| formula | system | theory | remark | log10 of the rate of crossing the barrier in s⁻¹ (from the gas at 1 Torr, per free site, 25 °C) | log10 of the rate of crossing the barrier in s⁻¹ (from the gas at 1 Torr, per free site, 250 °C) | log10 of the rate of crossing the barrier in s⁻¹ (from the gas at 1 Torr, per free site, 600 °C) | log10 of the rate constant of crossing the barrier in s⁻¹ (from the adsorbed state, 25 °C) | log10 of the rate constant of crossing the barrier in s⁻¹ (from the adsorbed state, 250 °C) | log10 of the rate constant of crossing the barrier in s⁻¹ (from the adsorbed state, 600 °C) |
|---|---|---|---|---|---|---|---|---|---|
| OCH3-terminated α-cristobalite SiO2(101) at 4.9 OCH3 nm⁻² | etch step (*O)3Si(OCH3) + H2O(g) → (*O)3Si(OH) + CH3OH(g) (H2O replacing OCH3), simulation cell of 1.63 nm² | transition-state theory on HSE06-D3(BJ)//r²SCAN+rVV10 with a ωB97M-V cluster correction | r2SCAN+rVV10 missed its lab check on barriers | -18.1 | -9.6 | -5.0 | -14.6 | -3.7 | 2.1 |